Computed values

Q: What does r2SCAN0 give for Cd6S4SeTe (P1, #1)?
A: The calculated maximum gap around the Fermi energy is 2.072 eV and the calculated highest occupied to lowest unoccupied eigenvalue gap is 2.072 eV.

Q: What does PBEsol give for Sc-site Mo in rock-salt scandium(III) nitride (1 in 16)?
A: The N(E) within ~0.4 eV of EF is 0.194 states/eV per atom.

Q: What does HSE06 give for the (100) surface of In5Cl3I2 (C2/m, #12) (6.3 Å film)?
A: The valence band maximum below the vacuum level is 5.23 eV.

Task: estimate the HSE06 result for P-site As in rock-salt indium monophosphide (Fm-3m, #225) (1 in 27) (remark: doubtful).
Answer: N(E) within ~0.4 eV of EF 0.327 states/eV per atom

Q: What does PET-OMat-S (machine-learned potential) give for TiSTe (P2/m, #10) (remark: doubtful: it includes the strain energy of another functional's geometry)?
A: The formation energy from the elements is -1.00 eV atom⁻¹.

Task: estimate the PBEsol result for GeGa2Te4 (I-4, #82).
Answer: volume per atom 32.2 Å^3/atom

Task: estimate the vdW-DF-cx result for the (100) surface of WPtNi (I4mm, #107) (4.1 Å film).
Answer: work function 4.52 eV

Q: What does r2SCAN+rVV10 give for the (010) surface of HfNiGe (Pnma, #62) (5.7 Å film)?
A: The N(E) within ~0.2 eV of EF is 0.705 states/eV per atom.

Q: What does LDA give for the (100) surface of HfAu5 (C2/m, #12) (13.2 Å film) (remark: doubtful: it includes the strain energy of another functional's geometry)?
A: The specific surface energy is 1.77 J m-2.

Q: What does PBEsol give for a (010) surface slab of BaSr2Ga2Si2 (about 12 Å thick (on the ordered crystal's own axes), with Ca for the outermost Ba)?
A: The average nearest-neighbor distance ⟨dNN⟩ is 2.809 angstrom, the thickness t measured between outermost atomic centres is 9.815 angstrom and the distance from a substituent to the closest unsubstituted atom of the slab is 3.069 angstrom.

Task: estimate the r2SCAN result for the (100) surface of ScSeS (P-1, #2) (7.4 Å film).
Answer: valence band maximum below the vacuum level 4.70 eV

Q: What does PBEsol give for Cd4S2TeSe (I-4, #82)?
A: The electron band mass is 0.07 m₀.